First-principles data

LAK on r2SCAN geometries predicts that an O atom (bonded to 4 In; 3.45 Å from the defect) at an O vacancy (charge 0; the missing O was bonded to 1 In, 1 Ga and 2 Zn; nearest metals Zn at 1.5 Å, Ga at 1.7 Å, In at 1.9 Å, Zn at 2.6 Å and Zn at 3.6 Å) in amorphous In-Ga-Zn oxide (In:Ga:Zn = 2:1:2) (remark: such values missed their lab check; a learned potential made the glass) has a ¹⁷O quadrupole coupling C_Q (eQV_zz/h) of -2.28 MHz.
DFT (r2SCAN) predicts that an O atom (bonded to 3 Ga; 3.64 Å from the defect) at interstitial H (charge +1; as a hydroxyl; nearest metals Ga at 2.4 Å, Ga at 2.5 Å, In at 2.7 Å, Ga at 2.8 Å and Ga at 3.0 Å) in amorphous ternary oxide containing indium and gallium in a mole ratio of 1 to 5 (remark: such values missed their lab check; a learned potential made the glass) has a ¹⁷O quadrupole coupling C_Q (eQV_zz/h) of 3.88 MHz and a quadrupolar asymmetry of 0.46.
HSE06 on r2SCAN geometries predicts that an O atom (bonded to 2 In and 1 Zn at 1.91 to 2.18 Å) in InGaZnO4 in a low-density amorphous state at 4.75 g/cm³ (sample 3, generated by quenching, no defect introduced) (remark: such values missed their lab check; a learned potential made the glass; the sign means little, as η is near 1) has a ¹⁷O quadrupole coupling C_Q (eQV_zz/h) of -3.44 MHz.
LAK on r2SCAN geometries gives an O atom (bonded to 3 In and 1 Zn at 1.99 to 2.31 Å) in amorphous In-Ga-Zn oxide (In:Ga:Zn = 3:1:2) (defect-free, quenched sample 7) (remark: such values missed their lab check; a learned potential made the glass) a ¹⁷O quadrupole coupling C_Q (eQV_zz/h) of 2.53 MHz.
HSE06 on r2SCAN geometries predicts that an O atom (bonded to 1 In and 2 Ga; 2.55 Å from the defect) at interstitial H (charge -1; as H on metal; nearest metals Ga at 1.8 Å, Zn at 1.9 Å, In at 2.0 Å, Ga at 3.3 Å and Zn at 3.7 Å) in amorphous oxide with a metal composition of In:Ga:Zn = 2:2:1 (remark: such values missed their lab check; a learned potential made the glass; usually not the lowest form at this charge) has a ¹⁷O quadrupole coupling C_Q (eQV_zz/h) of 3.86 MHz.
HSE06 on r2SCAN geometries predicts that an O atom (bonded to 3 In and 1 Zn; 3.29 Å from the defect) at an O vacancy holding two H (charge +2; as one H on metal and a hydroxyl; the missing O was bonded to 3 In; nearest metals In at 2.1 Å, In at 2.1 Å, In at 2.3 Å, In at 3.4 Å and In at 3.6 Å) in amorphous In-Zn oxide (In:Zn = 5:1) (remark: such values missed their lab check; a learned potential made the glass; includes a lasting rearrangement of the glass) has a ¹⁷O quadrupole coupling C_Q (eQV_zz/h) of 4.03 MHz.
LAK on r2SCAN geometries gives an O atom (bonded to 1 In, 2 Ga and 1 Zn; 2.91 Å from the defect) at an O vacancy (charge +2; the missing O was bonded to 1 In and 2 Zn; nearest metals In at 2.1 Å, Zn at 2.3 Å, Zn at 3.0 Å, Ga at 3.3 Å and Zn at 3.4 Å) in amorphous oxide with a metal composition of In:Ga:Zn = 1:3:6 (remark: such values missed their lab check; a learned potential made the glass) a ¹⁷O quadrupole coupling C_Q (eQV_zz/h) of 2.05 MHz.
HSE06 on r2SCAN geometries gives an O atom (bonded to 2 In, 1 Ga and 1 Zn; 3.00 Å from the defect) at an O vacancy holding two H (charge 0; as two H on metals; the missing O was bonded to 1 Ga and 3 Zn; nearest metals Zn at 1.7 Å, Zn at 1.9 Å, Zn at 1.9 Å, Ga at 2.4 Å and In at 3.5 Å) in amorphous oxide with a metal composition of In:Ga:Zn = 1:2:1 (remark: such values missed their lab check; a learned potential made the glass; includes a lasting rearrangement of the glass) a ¹⁷O quadrupole coupling C_Q (eQV_zz/h) of 2.89 MHz.
HSE06 on r2SCAN geometries predicts that an O atom (bonded to 3 Ga; 3.03 Å from the defect) at an O vacancy holding one H (charge +1; as H on metal; the missing O was bonded to 3 Ga; nearest metals Ga at 1.7 Å, Ga at 2.5 Å, Ga at 2.6 Å, Ga at 3.6 Å and Ga at 3.6 Å) in non-crystalline Ga2O3 (remark: such values missed their lab check; a learned potential made the glass; includes a lasting rearrangement of the glass) has a ¹⁷O quadrupole coupling C_Q (eQV_zz/h) of 5.66 MHz.
HSE06 on r2SCAN geometries predicts that an O atom (bonded to 2 In, 1 Ga and 1 Zn at 1.93 to 2.16 Å) (the lower in coupling of 2 such) in amorphous oxide with a metal composition of In:Ga:Zn = 2:1:1 (sample 2, generated by quenching, no defect introduced) (remark: such values missed their lab check; a learned potential made the glass) has a ¹⁷O quadrupole coupling C_Q (eQV_zz/h) of -2.47 MHz.
HSE06 on r2SCAN geometries predicts that an O atom (bonded to 2 In and 2 Zn; 3.63 Å from the defect) at interstitial H (charge -1; as H on metal; nearest metals Zn at 1.7 Å, Zn at 1.7 Å, Ga at 2.5 Å, Zn at 3.0 Å and Ga at 3.2 Å) in amorphous oxide with a metal composition of In:Ga:Zn = 1:1:2 (remark: such values missed their lab check; a learned potential made the glass; usually not the lowest form at this charge; the sign means little, as η is near 1) has a ¹⁷O quadrupole coupling C_Q (eQV_zz/h) of -3.21 MHz.
DFT (r2SCAN) gives an O atom (bonded to 3 In; 3.82 Å from the defect) at an O vacancy holding two H (charge +2; as one H on metal and a hydroxyl; the missing O was bonded to 2 In and 2 Ga; nearest metals Ga at 2.0 Å, In at 2.2 Å, Ga at 2.2 Å, In at 2.7 Å and Ga at 3.4 Å) in amorphous ternary oxide containing indium and gallium in a mole ratio of 3 to 1 (remark: such values missed their lab check; a learned potential made the glass) a ¹⁷O quadrupole coupling C_Q (eQV_zz/h) of 5.83 MHz and a quadrupolar asymmetry of 0.36.
LAK on r2SCAN geometries predicts that an O atom (bonded to 1 In and 2 Zn; 3.60 Å from the defect) at interstitial H (charge -1; as a hydroxyl; nearest metals In at 2.7 Å, In at 2.8 Å, In at 2.9 Å, Ga at 2.9 Å and Zn at 3.1 Å) in amorphous In-Ga-Zn oxide (In:Ga:Zn = 3:1:1) (remark: such values missed their lab check; a learned potential made the glass; it may ionize in a larger cell; metals trap two of the electrons, and in HSE06 such forms are almost never as stable as charge +1; includes a lasting rearrangement of the glass) has a ¹⁷O quadrupole coupling C_Q (eQV_zz/h) of 4.65 MHz.
r2SCAN with semicore states predicts that an O atom (bonded to 4 Zn at 1.93 to 2.02 Å) (the lower in coupling of 2 such) in amorphous ternary oxide containing gallium and zinc in a mole ratio of 1 to 5 (sample 2, generated by quenching, no defect introduced) (remark: such values missed their lab check; a learned potential made the glass; the sign means little, as η is near 1) has a ¹⁷O quadrupole coupling C_Q (eQV_zz/h) of -1.87 MHz.
DFT (r2SCAN) gives an O atom (bonded to 3 In and 1 Zn; 2.76 Å from the defect) at an O vacancy (charge 0; the missing O was bonded to 2 In and 2 Zn; nearest metals In at 1.7 Å, Zn at 2.3 Å, In at 2.5 Å, Zn at 2.6 Å and Zn at 3.1 Å) in amorphous ternary oxide containing indium and zinc in a mole ratio of 1 to 3 (remark: such values missed their lab check; a learned potential made the glass; it may ionize in a larger cell; includes a lasting rearrangement of the glass) a ¹⁷O quadrupole coupling C_Q (eQV_zz/h) of 2.09 MHz and a quadrupolar asymmetry of 0.76.
HSE06 on r2SCAN geometries gives an O atom (bonded to 2 Ga and 1 Zn; 2.54 Å from the defect) at an O vacancy (charge 0; the missing O was bonded to 2 In, 1 Ga and 1 Zn; nearest metals In at 1.4 Å, Ga at 1.6 Å, In at 2.5 Å, Zn at 2.6 Å and Ga at 3.7 Å) in amorphous oxide with a metal composition of In:Ga:Zn = 1:3:2 (remark: such values missed their lab check; a learned potential made the glass) a ¹⁷O quadrupole coupling C_Q (eQV_zz/h) of 4.37 MHz.